With HSE06+D3, we obtain for monoclinic C3H9ClSi [P21/m] (at a pressure of 2 GPa) a theoretical smallest direct gap of 7.675 eV.

With MS-PBEl, we obtain for trigonal Nb2Ti4Mo3 [P-3m1] a theoretical band gap of 0.00 eV.

With hybrid DFT (HSE06), we obtain for hexagonal In2PbC [P63/mmc] a lowest optical phonon at the zone centre (negative if imaginary) of 17.06 cm⁻¹.

With DFT (PBEsol), we obtain for monoclinic CuOF [C2/m] a density of states within about 0.2 eV of the Fermi level of 0.440 states/eV per atom, a spin polarisation near the Fermi level of -10.01 % and a largest spin moment on one atom of 0.354 μB.

With DFT (r2SCAN), we obtain for tetragonal Hf4CrN4 [I4/m] a volume of 12.1 Å³ per atom.

Calculations on orthorhombic La4PtCu2Pd [Pmm2] with PET-OMat-S (machine-learned potential) yield a bulk modulus of 59 GPa.

Calculations on monoclinic SnSe [P21/m] (uniaxial strain ε = -2% along [100]) with hybrid DFT (HSE06) yield a mean electron mass of 0.21 electron masses.

Calculations on tetragonal Na5FCl4 [I4/mmm] with DFT (PBEsol) yield an energy of formation of -1.91 eV per atom.